GGA-PBEsol predicts that cubic Co<sub>8</sub>Fe<sub>4</sub>Si<sub>3</sub>Ge in Pm-3m, cubic has an energy of mixing from Co2FeSi and Co2FeGe in the Fm-3m structure of 1.619 meV/atom.